{"compound": "KBiGeO4", "space_group": "No. 11", "method": "DFT (r2SCAN)", "splitting of the top two valence bands [eV]": 0.00}
{"compound": "BaC2", "space_group": "C2/c", "method": "DFT (r2SCAN)", "splitting of the top two valence bands [eV]": 0.04}
{"compound": "Cs4CdU3O12", "space_group": "No. 229", "method": "DFT (r2SCAN)", "splitting of the top two valence bands [eV]": 0.00}
{"compound": "Cs2Th(PO4)2", "space_group": "No. 141", "method": "DFT (r2SCAN)", "splitting of the top two valence bands [eV]": 0.00}